Simulation summary

[r²SCAN] La2Zn5Si3 [P-4m2]: mean Bader basin volume (La) = 22.3 Å³, mean Bader basin volume (Zn) = 17.2 Å³, mean Bader basin volume (Si) = 19.2 Å³
[r²SCAN] Y3Rh2 [P-3m1]: mean Bader basin volume (Y) = 17.4 Å³, mean Bader basin volume (Rh) = 33.0 Å³
[r²SCAN+U] Tl2CuNiCl6 [I4/mmm]: mean Bader basin volume (Tl) = 29.4 Å³, mean Bader basin volume (Cu) = 10.9 Å³, mean Bader basin volume (Ni) = 10.2 Å³, mean Bader basin volume (Cl) = 25.6 Å³
[r²SCAN+rVV10] Sr2CoN [P4/mmm]: mean Bader basin volume (Sr) = 26.2 Å³, mean Bader basin volume (Co) = 33.3 Å³, mean Bader basin volume (N) = 14.4 Å³
[r²SCAN] Zr6In2Al [P-62m]: mean Bader basin volume (Zr) = 19.8 Å³, mean Bader basin volume (In) = 29.6 Å³, mean Bader basin volume (Al) = 24.7 Å³
[r²SCAN+rVV10] Ta4BTe8 [Pbam]: mean Bader basin volume (Ta) = 14.4 Å³, mean Bader basin volume (B) = 13.2 Å³, mean Bader basin volume (Te) = 33.8 Å³
[r²SCAN] Mg3NiIn [C2/m]: mean Bader basin volume (Mg) = 9.5 Å³, mean Bader basin volume (Ni) = 39.0 Å³, mean Bader basin volume (In) = 38.2 Å³
[r²SCAN] Cu3Ni3Te8 [R-3m]: mean Bader basin volume (Cu) = 15.6 Å³, mean Bader basin volume (Ni) = 12.4 Å³, mean Bader basin volume (Te) = 29.6 Å³